{"compound": "α-Al2O3", "space_group": "R-3c, #167", "system": "molybdenum at the aluminum position, charge -1, spin 1, about C3 symmetry, nucleus: Al with 6 O at 1.88 to 2.00 Å, 2.53 Å from the atom with the most spin", "method": "DD-PBE0 on HSE06 geometries", "remark": "the isotropic part lacks core polarization", "a_iso(²⁷Al) [MHz]": -9.68, "²⁷Al anisotropic hyperfine constant b (A∥ = a + 2b) [MHz]": 0.40}